Calculated properties

At the HSE06 level, Bi2Nb3Se6 (P63/mcm) shows a calculated energy gap including spin-orbit interaction of 0.00 eV.

According to r2SCAN+rVV10, Al2TeSeCl2 (Cm) has a ΔEf of -1.22 eV/atom.

At the r2SCAN level, Ag2AuZn intermetallic (I4/mmm) shows a plasma frequency of 8.21 eV, an rms Fermi velocity ⟨v_F²⟩^(1/2) of 12.8 ×10⁵ m/s, a ρ0 × λ of 9.64 ×10⁻¹⁶ Ω m², a lowest plasma frequency ωp of 7.70 eV, a plasma frequency along the direction where it is highest of 8.45 eV and a ρ0λ along the best axis of 9.02 ×10⁻¹⁶ Ω m².

At the r2SCAN level, Cu3Sn (Cmcm) shows a plasma frequency of 6.43 eV, an rms Fermi velocity ⟨v_F²⟩^(1/2) of 9.53 ×10⁵ m/s, a ρ0 × λ of 11.8 ×10⁻¹⁶ Ω m², a lowest plasma frequency ωp of 5.76 eV, a plasma frequency along the direction where it is highest of 7.06 eV and a ρ0λ along the best axis of 10.0 ×10⁻¹⁶ Ω m².

According to r2SCAN, Y2ZrRh3 (P-3m1) has a real relative permittivity (n² − k²) at 633 nm of -1.7 and an ε″(633 nm) of 13.

According to r2SCAN+rVV10, the sodium copper titanium telluride NaCu3TiTe4 (P-43m) has a 3d-projected electron count per Cu site in the occupied bands of 9.8, a centre of gravity of the occupied Cu 3d states with respect to the top of the valence band of -2.11 eV, a 3d-projected electron count per Ti site in the occupied bands of 2.9, a centre of gravity of the occupied Ti 3d states with respect to the top of the valence band of -2.17 eV, a 5s-projected electron count per Te site in the occupied bands of 1.8 and a centre of gravity of the occupied Te 5s states with respect to the top of the valence band of -11.30 eV.

At the r2SCAN level, ordered VW0.25Mo0.75 (Pmmm) shows a plasma frequency of 7.34 eV, an rms Fermi velocity ⟨v_F²⟩^(1/2) of 6.90 ×10⁵ m/s, a ρ0 × λ of 6.72 ×10⁻¹⁶ Ω m², a lowest plasma frequency ωp of 6.84 eV, a plasma frequency along the direction where it is highest of 7.73 eV and a ρ0λ along the best axis of 6.00 ×10⁻¹⁶ Ω m².

According to r2SCAN, Ba3Pt2Zn2 intermetallic (Immm) has a N(EF) of 0.60 per eV per atom.

At the r2SCAN level, LaAu2Zn4 (P42/mnm) shows an imaginary part of the interband dielectric function at 3 eV of 13 and an imaginary part of the interband dielectric function at 5 eV of 4.5.

At the r2SCAN+rVV10 level, C4H7O3N (Pc) shows a zz component of the N electric-field-gradient tensor in its principal axis system of -5.42 ×10²¹ V/m², a (Vxx − Vyy)/Vzz at the N site of 0.38, an absolute value of the nuclear quadrupole coupling constant of nitrogen of 2.68 MHz and a highest N NQR frequency of 2.26 MHz.

At the r2SCAN+rVV10 level, SrLaSe2F (P4/nmm) (remark: elastically unstable) shows a C11 of 101 GPa, a C12 of 36.1 GPa, a C13 of 37.7 GPa, a C33 of 74.2 GPa, a C44 of -7.3 GPa and a C66 of 41.9 GPa.

At the r2SCAN+rVV10 shifted to the HSE06 gap level, Cs3LaTm2Se6 (C2/m) shows a refractive index at 589 nm normal to the ab plane of 2.34, a refractive index along the b axis at 589 nm of 2.43 and a RI at 589 nm (along a) of 2.44.